According to PBEsol+SOC, UGa (space group P-6m2) has an electronic density of states near the Fermi level (within about 0.4 eV) of 1.947 states/eV per atom and a relative energy E_rel (reference: Cmmm structure) of -204.7 meV per atom.
At the GGA-PBEsol level, TaNb2Mo2W6 (space group Cm) (-1% isotropic strain within the (100) plane) shows an electronic density of states near the Fermi level (within about 0.4 eV) of 0.443 states/eV per atom, an E(ε) − E(0) of 4.761 meV per atom and a half-trace of the in-plane stress tensor (compression negative) of -4.894 GPa.
According to WC, MoNi9As2 (space group P4/mmm) (+3.6% isotropic strain within the (110) plane) has an electronic density of states near the Fermi level (within about 0.4 eV) of 1.063 states/eV per atom.
At the r2SCAN meta-GGA level, ordered Zr0.5Ti2.5O4 (space group Cmmm) shows an electronic density of states near the Fermi level (within about 0.4 eV) of 0.390 states/eV per atom.
According to r2SCAN meta-GGA, Cu2Al9 (space group P21/c) (sheared by +6.75% between the [010] and [100] axes) has an electronic density of states near the Fermi level (within about 0.4 eV) of 0.323 states/eV per atom and a shear stress τ of 2.494 GPa.
According to rSCAN, GaAl5N5Sb (space group P3m1) has an electronic density of states near the Fermi level (within about 0.4 eV) of 0.089 states/eV per atom.
At the GGA-PBEsol level, Zr5PtFe4 (space group P4/mmm) (NSP calculation) shows an electronic density of states near the Fermi level (within about 0.4 eV) of 0.771 states/eV per atom and an energy relative to the ferromagnetically initialized state of 1.95 meV per Fe atom.
According to GGA-PBEsol, RuCu3Al8 (space group C222) has an electronic density of states near the Fermi level (within about 0.4 eV) of 0.405 states/eV per atom.
According to BEEF-vdW, Mn2Ni3Zn (space group P-3m1) has an electronic density of states near the Fermi level (within about 0.4 eV) of 0.600 states/eV per atom, a spin polarisation of the electronic states near the Fermi level of -31.50 % and a maximum atom-resolved spin moment of 3.565 Bohr magnetons.
At the r2SCAN-L level, SnPtS4 (space group I41md) (in the TiPtS4 lattice) shows an electronic density of states near the Fermi level (within about 0.4 eV) of 0.440 states/eV per atom.
At the WC level, iron digermanide (space group P4/mmm) (ferromagnetically ordered) shows an electronic density of states near the Fermi level (within about 0.4 eV) of 0.560 states/eV per atom, a spin polarisation of the electronic states near the Fermi level of 16.47 % and a maximum atom-resolved spin moment of 0.164 Bohr magnetons. In experiments on FeGe2 (I4/mcm), the ordered moment is 1 μB (for Fe, 4.2 K, approximate).
At the MS2 level, MoWZr2S8 (space group P3m1) shows an electronic density of states near the Fermi level (within about 0.4 eV) of 0.227 states/eV per atom.
According to GGA-PBEsol, PtNiSi2 (space group Pm) ((001) plane strained biaxially by +1.6%, remaining dimensions unchanged) has an electronic density of states near the Fermi level (within about 0.4 eV) of 0.286 states/eV per atom, an E(ε) − E(0) of 8.761 meV per atom and a half-trace of the in-plane stress tensor (compression negative) of 6.391 GPa.
According to r2SCAN meta-GGA, Ta3NbCo8Ga4 (space group Pm-3m) (spins ferromagnetic) has an electronic density of states near the Fermi level (within about 0.4 eV) of 0.231 states/eV per atom, a spin polarisation of the electronic states near the Fermi level of 90.05 % and a maximum atom-resolved spin moment of 1.131 Bohr magnetons.
At the HSEsol level, Mn2Fe2PdNi3 (space group C2/m) shows an electronic density of states near the Fermi level (within about 0.4 eV) of 0.350 states/eV per atom and a maximum atom-resolved spin moment of 4.044 Bohr magnetons.
According to HSE06 hybrid DFT, VMo2TaSe8 (space group P3m1) has an electronic density of states near the Fermi level (within about 0.4 eV) of 0.152 states/eV per atom, a spin polarisation of the electronic states near the Fermi level of 10.51 % and a maximum atom-resolved spin moment of 1.302 Bohr magnetons.
At the r2SCAN meta-GGA level, WAlO4 (space group I41/a) shows an electronic density of states near the Fermi level (within about 0.4 eV) of 0.449 states/eV per atom and an energy difference ΔE with respect to the C2/m ordered configuration of 142.7 meV per atom.
At the MS-PBEl level, ZrTaTi2V2Ru2 (space group P-4m2) shows an electronic density of states near the Fermi level (within about 0.4 eV) of 0.793 states/eV per atom and a maximum atom-resolved spin moment of 1.842 Bohr magnetons.
According to SOGGA, Ta16AgAu (space group C2/m) has an electronic density of states near the Fermi level (within about 0.4 eV) of 0.870 states/eV per atom.
At the MN15-L level, Al3B3Sb4As2 (space group P3m1) (-2.4% biaxial strain in the (0001) plane) shows an electronic density of states near the Fermi level (within about 0.4 eV) of 0.117 states/eV per atom.
At the r2SCAN meta-GGA level, Co2HfZr2S8 (space group C2/m) (remark: doubtful: a missing or small moment may come from starting with too little spin, or none) shows an electronic density of states near the Fermi level (within about 0.4 eV) of 0.398 states/eV per atom.
At the r2SCAN meta-GGA level, BaPdRhGe2 (space group F222) (I-4m2 order) shows an electronic density of states near the Fermi level (within about 0.4 eV) of 0.543 states/eV per atom.
According to EV93, Y5ScIr3Pd3 (space group Imm2) has an electronic density of states near the Fermi level (within about 0.4 eV) of 0.506 states/eV per atom.
At the MS1 level, NbSn2PtTe7Se (space group Pm) (under uniaxial strain of -0.75% in the [001] direction) shows an electronic density of states near the Fermi level (within about 0.4 eV) of 0.513 states/eV per atom.